First-principles data

Calculations on EuAsO4 in I41/amd (U: 5, valence: 3) with r²SCAN+U, with Eu³⁺ and U = 5 eV yield a position of the highest filled 4f level by r2SCAN+U of -3.4 eV and a position of the lowest empty 4f level by r2SCAN+U of 2.4 eV.